First-principles data

tetragonal AlGaIn2P4 in P-4m2, No. 115 was studied in DFT (PBE), where its formation enthalpy equals -0.4 eV atom⁻¹.